First-principles data

Q: What does RPBE-D3//r²SCAN+rVV10 give for HNMe2 adsorbed on diamond(111), with one H on each top C atom (molecular adsorbate, areal density 1.14 nm⁻²) (remark: not checked against measurements)?
A: The adsorption energy (negative if bound) is -0.26 eV.

Task: estimate the r²SCAN+rVV10 result for SiH3 on clean monoclinic ZrO2(-111) (molecular adsorbate, areal density 0.75 nm⁻²) (remark: not checked against measurements).
Answer: adsorption energy (negative if bound) -1.75 eV

Task: estimate the rev-vdW-DF2 result for ScCp2Cl adsorbed on Al/Sc-terminated Al3Sc(111) precovered with 6.9 Cl per nm² (A = 2.03 nm²) (remark: this method missed its lab check on clean surfaces; an adsorbed state may be short-lived).
Answer: adsorption energy (negative if bound) -1.13 eV and change in adsorption energy from the clean surface (positive if weaker) 0.27 eV

Q: What does r²SCAN+rVV10//rev-vdW-DF2 give for NH3 on Mo(110) in the presence of preadsorbed EtCp (2.3 ligands/nm²) (A = 1.75 nm²) (remark: the same calculation in rev-vdW-DF2 missed its lab check on clean surfaces)?
A: The adsorption energy (negative if bound) is -0.66 eV.

Q: What does r²SCAN+rVV10 give for HBr adsorbed on H-terminated 4H-SiC(000-1), with one H on each top C atom (molecular adsorbate, areal density 1.02 nm⁻²) (remark: not checked against measurements)?
A: The adsorption energy (negative if bound) is -0.18 eV.

Task: estimate the optB88-vdW//rev-vdW-DF2 result for RhF4* on Al/Rh-terminated RhAl(110) precovered with 7.9 C*/nm² (A = 1.01 nm²) (remark: the same calculation in rev-vdW-DF2 missed its lab check on clean surfaces; the surface itself rearranges; the layer rearranges into a lower form than its reference; the layer has a lower arrangement that the search missed; may include a further rebuilding of the surface; the layer is metastable).
Answer: adsorption energy (negative if bound) -9.24 eV and change in adsorption energy from the clean surface (positive if weaker) -2.37 eV

Q: What does HSE06-D3//r²SCAN+rVV10 give for Ti(NMe2)4 adsorbed on hydroxylated β-Ga2O3(010), with 5.8 terminal OH and 5.8 bridging OH per nm² (molecular adsorbate, areal density 0.73 nm⁻²) (remark: not checked against measurements; partly dissociated, with a bond stretched by over 18%; at best metastable, as a reacted form is lower in r2SCAN+rVV10)?
A: The adsorption energy (negative if bound) is -1.21 eV.

Task: estimate the optB88-vdW//rev-vdW-DF2 result for Cu(iPr-amd) adsorbed on Al/Cu-terminated η2-CuAl(001) (axes b < c < a) (iPr-amd: N,N'-diisopropylacetamidinate) (remark: the same calculation in rev-vdW-DF2 missed its lab check).
Answer: adsorption energy (negative if bound) -4.44 eV and formation energy (against Cu(s), CH4(g), NH3(g) and H2(g)) 5.02 eV

Task: estimate the r²SCAN+rVV10//rev-vdW-DF2 result for atomic I adsorbed on Ru(0001) precovered with 1.3 hfac per nm² (1.59 nm² cell, hfac: hexafluoroacetylacetonate) (remark: the same calculation in rev-vdW-DF2 missed its lab check on clean surfaces).
Answer: adsorption energy (negative if bound) -3.93 eV

Task: estimate the optB88-vdW//rev-vdW-DF2 result for AlCl3 on Al-terminated RuAl(100) with 14.9 preadsorbed Al atoms per nm² (A = 1.07 nm²) (remark: the same calculation in rev-vdW-DF2 missed its lab check on clean surfaces; the layer is metastable).
Answer: adsorption energy (negative if bound) -1.59 eV and change in adsorption energy from the clean surface (positive if weaker) 0.98 eV

Task: estimate the rev-vdW-DF2//r²SCAN+rVV10 result for NF3 adsorbed on GaN(0001), with NH2 on three in four of the top Ga atoms and NH3 on the rest (coverage 0.95 per nm², intact) (remark: not checked against measurements; the slab has an unscreened polarization field).
Answer: adsorption energy (negative if bound) -0.14 eV

Q: What does ωB97M-V//r²SCAN+rVV10 give for dicobalt hexacarbonyl tert-butylacetylene adsorbed on Si0.5Ge0.5(100), with OH on each dimer's Si and H on its Ge, on alternate sides of the row (molecular adsorbate, areal density 0.41 nm⁻²) (remark: not checked against measurements; one random arrangement of the alloy)?
A: The adsorption energy (negative if bound) is -0.85 eV.

Q: What does ωB97M-V//r²SCAN+rVV10 give for N2 on amorphous HfO2 (6.7 F per nm²) (molecular adsorbate, areal density 0.84 nm⁻²) (remark: not checked against measurements; one small patch, and a learned potential made the glass; the surface is metastable, as it has a lower form)?
A: The adsorption energy (negative if bound) is -0.38 eV.

Task: estimate the r²SCAN+rVV10 result for MoF6 adsorbed on bare Ti-terminated TiN(111) (molecular adsorbate, areal density 1.08 nm⁻²) (remark: this method missed its lab check; the slab's magnetism is unchecked; the slab's magnetism is probably much exaggerated; at best metastable, as a reacted form is lower in r2SCAN+rVV10).
Answer: adsorption energy (negative if bound) -4.54 eV

Q: What does RPBE-D3//r²SCAN+rVV10 give for PH3 adsorbed on Ge(100)-(2×1), with one SH and one H on each dimer, and every SH on the same side of the row (coverage 0.78 per nm², intact) (remark: not checked against measurements)?
A: The adsorption energy (negative if bound) is -0.19 eV.

Task: estimate the RPBE-D3//r²SCAN+rVV10 result for adsorbed W(CO)6 on an isolated S-deficient MoS2 monolayer, one out of every 16 upper-face S atoms being absent (molecular adsorbate, areal density 0.72 nm⁻²) (remark: not checked against measurements; at best metastable, as a reacted form is lower in r2SCAN+rVV10).
Answer: adsorption energy (negative if bound) -0.52 eV